First-principles data

vdW-DF-cx gives AgAu2TlTiS4 [P-42m] a computed band gap Eg of 1.04 eV.
evGW0@r²SCAN gives B3N2P [Imm2] ((100) in-plane biaxial strain of +1.2%) a computed band gap Eg of 1.72 eV.